Simulation summary

AlTi in P4/nmm, tetragonal / SCAN / DOS near E_F (about ±0.2 eV) 0.922 states/eV per atom / mean Fermi speed 2.566 10⁵ m/s
alpha-Sn, biaxially strained by +1% in the (111) plane / LDA+SOC / DOS near E_F (about ±0.2 eV) 0.079 states/eV per atom
Zn3Rh3Hf2 in P4mm, tetragonal, biaxially strained by +1.5% in the (001) plane / GGA-PBE / DOS near E_F (about ±0.2 eV) 0.464 states/eV per atom / energy relative to the unstrained structure 3.625 meV/atom / avg. in-plane stress (+ = tension) 2.320 GPa
Si2CGe in P3m1, trigonal, biaxially strained by +0.8% in the (11-20) plane / GFN1-xTB (tight binding) / DOS near E_F (about ±0.2 eV) 0.074 states/eV per atom / energy relative to the unstrained structure 1.639 meV/atom / avg. in-plane stress (+ = tension) 1.944 GPa
MoVSe3Te in P3m1, trigonal, at the lattice parameters of WMoSe3Te / r²SCAN / DOS near E_F (about ±0.2 eV) 0.195 states/eV per atom / near-E_F spin polarization 8.84 % / highest spin moment of any atom 1.172 Bohr magnetons
CuPtW6 in Pm-3, cubic / revPBE / DOS near E_F (about ±0.2 eV) 0.878 states/eV per atom
Co4GeSi in P-6m2, hexagonal, at the lattice parameters of Pd4GeSi / GGA-PBE / DOS near E_F (about ±0.2 eV) 1.765 states/eV per atom / near-E_F spin polarization -67.50 % / highest spin moment of any atom 1.614 Bohr magnetons
Ga2NbMn in Pmn2_1, orthorhombic / r²SCAN (remark: not the ground state) / DOS near E_F (about ±0.2 eV) 0.535 states/eV per atom / near-E_F spin polarization 9.49 % / highest spin moment of any atom 3.018 Bohr magnetons
MnAu4O4 in I-42m, tetragonal, -1.5% uniaxial deformation along [001] / GGA-PBE / DOS near E_F (about ±0.2 eV) 0.418 states/eV per atom / near-E_F spin polarization 56.76 % / highest spin moment of any atom 0.605 Bohr magnetons / energy relative to the unstrained structure 0.765 meV/atom / σ_uniaxial (tensile > 0) -0.808 GPa
AgW4 in Fmmm, orthorhombic, +2.4% biaxial strain in (001), no Poisson relaxation / GGA-PBEsol / DOS near E_F (about ±0.2 eV) 0.588 states/eV per atom
AlGaNAs in Pmm2, orthorhombic, at the lattice parameters of GaAlNP / GGA-PBE / DOS near E_F (about ±0.2 eV) 0.149 states/eV per atom
Zr2Cu in C2/m, monoclinic / GGA-PBE / DOS near E_F (about ±0.2 eV) 1.000 states/eV per atom
AgCu4Al5 in C2/m / PBE+D3(BJ) / DOS near E_F (about ±0.2 eV) 0.210 states/eV per atom
NbTaTi2N4 in P2/m, monoclinic, [001]–[010] shear strain: +2.4% / DFT-LDA / DOS near E_F (about ±0.2 eV) 0.438 states/eV per atom
Ga3Ag3Ca2 in Pm, monoclinic, biaxially strained by +3% in the (010) plane / GGA-PBEsol / DOS near E_F (about ±0.2 eV) 0.497 states/eV per atom
NiRuSi4 in R-3m, rhombohedral / SCAN / DOS near E_F (about ±0.2 eV) 0.330 states/eV per atom
cubic MoSrO3 / RPBE / DOS near E_F (about ±0.2 eV) 0.379 states/eV per atom
InBP2 in P3m1, trigonal / r2SCAN+D3(BJ) / DOS near E_F (about ±0.2 eV) 0.053 states/eV per atom
Co6FeMn in P4/mmm, tetragonal, -2.4% axial strain along [110] at fixed cross-section / DFT-LDA / DOS near E_F (about ±0.2 eV) 1.537 states/eV per atom / near-E_F spin polarization 23.32 % / highest spin moment of any atom 1.841 Bohr magnetons / σ_uniaxial (tensile > 0) -15.06 GPa
hexagonal close-packed Zn / GGA-PBEsol / DOS near E_F (about ±0.2 eV) 0.182 states/eV per atom / mean Fermi speed 14.54 10⁵ m/s / temperature of fusion (T_fus) 673.1 K [experiment: melting point = 692.73 K (freezing point, IPTS-68 scale)]
Sr2RuFeO6 in P4/mmm / GGA-PBE / DOS near E_F (about ±0.2 eV) 0.409 states/eV per atom / highest spin moment of any atom 3.184 Bohr magnetons
IrCo in P-3m1, trigonal / GGA-PBE / DOS near E_F (about ±0.2 eV) 0.973 states/eV per atom / mean Fermi speed 3.846 10⁵ m/s / near-E_F spin polarization 0.46 % / highest spin moment of any atom 1.641 Bohr magnetons
Pt2Au2CdGe in P-6m2, at 1.5 GPa / GGA-PBE / DOS near E_F (about ±0.2 eV) 0.395 states/eV per atom
Au2AgSn in P-6m2 / DFT-LDA / DOS near E_F (about ±0.2 eV) 0.498 states/eV per atom
Hf2NS in P4/mmm, tetragonal / PBE+rVV10L / DOS near E_F (about ±0.2 eV) 0.511 states/eV per atom / mean Fermi speed 8.121 10⁵ m/s
KScRu2O6 in Amm2 / GGA-PBEsol / DOS near E_F (about ±0.2 eV) 0.655 states/eV per atom / near-E_F spin polarization 15.48 % / highest spin moment of any atom 0.370 Bohr magnetons
Cu3Au-type Ir3Sc, at the lattice parameters of ScPt3 / GGA-PBE / DOS near E_F (about ±0.2 eV) 1.120 states/eV per atom / mean Fermi speed 3.683 10⁵ m/s
NbIrCoNi in Pmmm / GGA-PBEsol / DOS near E_F (about ±0.2 eV) 0.667 states/eV per atom / mean Fermi speed 2.849 10⁵ m/s / near-E_F spin polarization -40.69 % / highest spin moment of any atom 0.502 Bohr magnetons
B1 NbC / GGA-PBE / DOS near E_F (about ±0.2 eV) 0.372 states/eV per atom / mean Fermi speed 8.003 10⁵ m/s / orientationally averaged unscreened plasma frequency 7.426 eV / ⟨ρλ⟩ (orientational average) 7.213 10⁻¹⁶ Ω m²
Al3CuAg in Cm, monoclinic / GGA-PBEsol / DOS near E_F (about ±0.2 eV) 0.319 states/eV per atom
Ti3PtSi4 in Pm, +3% biaxial strain in the (001) plane, other dimensions held / GGA-PBEsol / DOS near E_F (about ±0.2 eV) 0.687 states/eV per atom / energy relative to the unstrained structure 27.50 meV/atom / avg. in-plane stress (+ = tension) 9.638 GPa
TaBiBa2O6 in P4/mmm, tetragonal / GGA-PBE / DOS near E_F (about ±0.2 eV) 0.091 states/eV per atom